DFT results

| crystal | functional | remark | result |
|---|---|---|---|
| glassy Zn0.66Sn0.23Ga0.11Ox | DFT (r2SCAN) | a learned potential made the glass | ε(0) 14.1 |
| glassy Si0.8Zn0.2Ox | r2SCAN+rVV10 | a learned potential made the glass | ρ 2.613 g/cm^3; Young's modulus 58.4 GPa; mean coordination of the cations 3.92; avg. bond length 1.681 Å; formation energy E_f -2.74 eV/atom |
| glassy In0.82Zn0.13Si0.05Ox | DFT (r2SCAN) | a learned potential made the glass | ε(0) 14.9 |
| melt-quenched amorphous nickel-phosphorus (80 at.% Ni and 20 at.% P) | DFT (r2SCAN) | a learned potential made the glass | ρ 8.182 g/cm^3; mean coordination 11.8; avg. bond length 2.452 Å; formation energy E_f -0.250 eV/atom |